DFT results

1. PbSeSnTe in P2/m, neutral antisite Pb on the Sn sublattice (Pb_Sn), 32-atom cell, from the pure elements: WC (remark: doubtful: it includes the strain energy of another functional's geometry) ΔEf -0.12 eV
2. Ag3S3Te in P21/m, (0 0 1) surface plane, 8.1 Å film: DFT-PBEsol average DOS within approximately ±0.2 eV of the Fermi level 0.298 states/eV per atom
3. tristrontium tungstate in R-3, W-site Te (Te_W) (site 1 of 2), 1 in 4: HLE17 calculated largest eigenvalue gap in the neighborhood of the Fermi level 3.425 eV, calculated energy of the lowest unoccupied state relative to the highest occupied state 3.425 eV
4. MnS2Zr6 in P31m, neutral S monovacancy (V_S), 27-atom cell: hybrid DFT (HSE06) average DOS within approximately ±0.4 eV of the Fermi level 0.568 states/eV per atom, spin polarisation in the vicinity of the Fermi level 5.02 %, maximum spin magnetic moment on a single atom 3.030 μB